Compound  Space group  Case  Method  Remark  Result
SiH4 adsorbed on Mo(321) precovered with 10.8 F per nm²  -  1.11 nm² cell  RPBE//rev-vdW-DF2  a rough estimate, and no saddle; the path's top lies elsewhere  energy to press the molecule through the layer, relative to the gas 1.33 eV
amorphous gallium-zinc oxide (5:1 Ga:Zn)  -  Ga atom (neighbours O at 1.83, 1.86, 1.90 and 1.93 Å; nearest metal Ga at 2.95 Å; 3.47 Å from the defect) at interstitial H (charge +1; as a hydroxyl; nearest metals Ga at 2.4 Å, Ga at 2.5 Å, Ga at 2.9 Å, Ga at 3.1 Å and Zn at 3.3 Å)  DFT (r2SCAN)  not checked against measurements; a learned potential made the glass; without the cell's charged background, about 0.2 eV higher per unit of positive charge; with the core hole its sign may differ  initial-state Ga 1s binding-energy shift (relative to its element's mean in the defect-free film) 0.76 eV; initial-state Ga 1s binding-energy shift (relative to the same atom without the defect) 0.41 eV
amorphous Ga-Zn oxide (Ga:Zn = 1:5)  -  Zn atom (bonded to 4 O at 1.94 to 2.03 Å) (the higher in coupling of 2 such), defect-free, quenched sample 7  r²SCAN with semicore states  such values missed their lab check; a learned potential made the glass  quadrupole coupling C_Q of ⁶⁷Zn 23.0 MHz
carbon  Fd-3m  substitutional niobium impurity (NbC), charge -1, spin 1, about Td symmetry, nucleus: C with 4 C at 1.52 to 1.55 Å, 3.94 Å from the atom with the most spin, mean of 12 alike  hybrid DFT (HSE06)  -  principal ¹³C hyperfine value (smallest in size) 0.93 MHz; principal ¹³C hyperfine value (middle in size) 0.95 MHz; principal ¹³C hyperfine value (largest in size) 2.24 MHz; core-polarization part of the isotropic ¹³C hyperfine coupling -0.20 MHz
α-Al2O3  R-3c  As on O's site, with the pure elements as reservoirs  hybrid DFT (HSE06)  not checked against measurements  formation energy with Fermi level at valence band top (charge +4) -1.47 eV
T-phase (P4mm) PbZr0.5Ti0.5O3 (001) layer between two grounded Pt (001) contacts  -  16 cation planes thick, ending in (Zr,Ti)O2 below and PbO above, ordered alloy, fcc Pt strained to fit the film, abrupt single-domain model, polarized toward the top interface  r²SCAN+rVV10  the same calculation in HSE06 missed its lab check  electron barrier (interface that the polarization points away from) 1.47 eV; electron barrier (interface that the polarization points toward) 1.23 eV; hole barrier (interface that the polarization points away from) 1.34 eV; hole barrier (interface that the polarization points toward) 1.57 eV
divanadium nitride  P-31m  gallium diffusion by exchange with a vacancy, substitutional on the V site, paired with a V vacancy, chemical potentials limited by the elemental phases or spontaneous vacancy formation, competing compounds neglected  DFT (r2SCAN)  this method missed its lab check; diffusion in real samples may be far faster  activation energy of diffusion with equilibrium vacancies (V-rich) 5.15 eV; activation energy of diffusion with equilibrium vacancies (N-rich) 3.51 eV
Cl-terminated Si(100)-(2×1) (one Cl per dimer atom)  -  one impact of a neutral 25 eV Cl atom, θ_i = 0°, b = 1.91 Å from Si at −1.2 Å and 0.14 Å from Si at −2.5 Å relative to the top, T_slab = 0 K, depth positive below the host's top atom and negative above  r²SCAN molecular dynamics  one trajectory, not a mean  kinetic energy of the slab (at 33.3 fs) 0.21 eV; kinetic energy of the slab (at 38.6 fs) 0.27 eV; kinetic energy of the slab (at 51.7 fs) 7.80 eV; kinetic energy of the slab (at 90.5 fs) 11.94 eV; kinetic energy of the slab (at 257.4 fs) 5.79 eV; kinetic energy of the slab (at 383.4 fs) 4.67 eV